With r2SCAN meta-GGA, we obtain for an O vacancy near the interface of SiO2 on Si0.75Ge0.25(110) strained to Si (2.6 Å into the amorphous SiO2 from interface 2, at a site bonded to 2 Si) (remark: one site in one model; shallow levels aren't counted) a charge state stable throughout the band gap of Si0.75Ge0.25 of 0.00 e.

With r2SCAN meta-GGA, we obtain for In on Si's site with added H near the interface of pseudomorphic Si0.75Ge0.25 on Si(001) (3.4 Å into the Si from interface 1) (remark: one site in one model; shallow levels aren't counted) a charge state stable throughout the band gap of Si0.75Ge0.25 of 0.00 e.